With a fit to the RPA's screening (on r2SCAN's bands), we obtain for AsNb₉O₂₅ (C2, no. 5) a range-separation parameter μ of 1.32 Å⁻¹.
With a fit to the RPA's screening (on r2SCAN's bands), we obtain for AgGaS₄Sn (I-4, no. 82) a range-separation parameter μ of 1.23 Å⁻¹.
With a fit to the RPA's screening (on r2SCAN's bands), we obtain for Ca₂O₉PbSi₃ (P-1, no. 2) a range-separation parameter μ of 1.38 Å⁻¹.
Calculations on SrNdAlO4 (I4mm) with a fit to the RPA's screening (on r2SCAN's bands) yield a range-separation parameter μ of 1.45 Å⁻¹.
With a fit to the RPA's screening (on r2SCAN's bands), we obtain for GeSiS4 (I-4) a range-separation parameter μ of 1.23 Å⁻¹.
With a fit to the RPA's screening (on r2SCAN's bands), we obtain for yttrium calcium oxoborate (Cm, no. 8) a range-separation parameter μ of 1.43 Å⁻¹.
With a fit to the RPA's screening (on r2SCAN's bands), we obtain for lambda-lanthanum borate a range-separation parameter μ of 1.44 Å⁻¹.
With a fit to the RPA's screening (on r2SCAN's bands), we obtain for Cd₃O₁₁Ta₆ (P-3m1, no. 164) a range-separation parameter μ of 1.38 Å⁻¹.
Calculations on O₄SnTi (Cmmm, no. 65) with a fit to the RPA's screening (on r2SCAN's bands) yield a range-separation parameter μ of 1.43 Å⁻¹.
Calculations on LN-type zinc metatitanate with a fit to the RPA's screening (on r2SCAN's bands) yield a range-separation parameter μ of 1.47 Å⁻¹.
With a fit to the RPA's screening (on r2SCAN's bands), we obtain for AlB₂BiO₆ (R-3, no. 148) a range-separation parameter μ of 1.42 Å⁻¹.
With a fit to the RPA's screening (on r2SCAN's bands), we obtain for layered perovskite Ca₃O₇Ti₂ a range-separation parameter μ of 1.42 Å⁻¹.
Calculations on BiInSe (Pnma) with a fit to the RPA's screening (on r2SCAN's bands) yield a range-separation parameter μ of 1.16 Å⁻¹.
Calculations on Y4Ti3O12 (P1) with a fit to the RPA's screening (on r2SCAN's bands) yield a range-separation parameter μ of 1.42 Å⁻¹.
Calculations on Zn2SiO4 (I-42d) with a fit to the RPA's screening (on r2SCAN's bands) yield a range-separation parameter μ of 1.43 Å⁻¹.
Calculations on Ga2GeO5 (P-1) with a fit to the RPA's screening (on r2SCAN's bands) yield a range-separation parameter μ of 1.45 Å⁻¹.
Calculations on CaO₈V₂Zr (I-4m2, no. 119) with a fit to the RPA's screening (on r2SCAN's bands) yield a range-separation parameter μ of 1.38 Å⁻¹.
Calculations on Ag₂GeS₃ (Cmc2₁, no. 36) with a fit to the RPA's screening (on r2SCAN's bands) yield a range-separation parameter μ of 1.25 Å⁻¹.
Calculations on La₂O₅Zn₂ (Pnma, no. 62) with a fit to the RPA's screening (on r2SCAN's bands) yield a range-separation parameter μ of 1.42 Å⁻¹.
With a fit to the RPA's screening (on r2SCAN's bands), we obtain for wurtzite-stannite Cu2CdGeS4 (Pmn21) a range-separation parameter μ of 1.28 Å⁻¹.
Calculations on ZnGeTeO6 (P312) with a fit to the RPA's screening (on r2SCAN's bands) yield a range-separation parameter μ of 1.48 Å⁻¹.
With a fit to the RPA's screening (on r2SCAN's bands), we obtain for calcium orthostannate (Pbam, no. 55) a range-separation parameter μ of 1.43 Å⁻¹.
Calculations on Hf₃O₁₃Pb₄Te (R3m, no. 160) with a fit to the RPA's screening (on r2SCAN's bands) yield a range-separation parameter μ of 1.35 Å⁻¹.
With a fit to the RPA's screening (on r2SCAN's bands), we obtain for TlSe-type thallium indium diselenide a range-separation parameter μ of 1.19 Å⁻¹.